## amorphous In-Ga oxide (In:Ga = 1:2), Ga atom (bonded to 4 O and 1 H; to 4 O without the defect; 1.97 Å from the defect) at an O vacancy holding two H (charge +2; as one H on metal and a hydroxyl; the missing O was bonded to 3 Ga; nearest metals Ga at 2.0 Å, Ga at 2.1 Å, Ga at 2.3 Å, Ga at 2.8 Å and Ga at 3.1 Å)
r²SCAN results
remark: not checked against measurements; a learned potential made the glass; without the cell's charged background, about 0.2 eV higher per unit of positive charge; with the core hole its sign may differ
initial-state Ga 1s core-level binding energy shift relative to the Ga average in the defect-free film: 0.62 eV
Ga 1s binding energy shift in the initial-state approximation, relative to the same atom without the defect: 0.42 eV

## a-Ga-Zn-O (cation ratio Ga:Zn = 2:1), Ga atom (bonded to 4 O; 2.88 Å from the defect) at interstitial H (charge -1; as H on metal; nearest metals Ga at 1.6 Å, Zn at 2.1 Å, Ga at 2.3 Å, Ga at 2.9 Å and Ga at 3.1 Å)
r²SCAN results
remark: not checked against measurements; a learned potential made the glass; usually not the lowest form at this charge; includes a lasting rearrangement of the glass; without the cell's charged background, about 0.2 eV higher per unit of positive charge; with the core hole its sign may differ
initial-state Ga 1s core-level binding energy shift relative to the Ga average in the defect-free film: -0.32 eV
Ga 1s binding energy shift in the initial-state approximation, relative to the same atom without the defect: -0.28 eV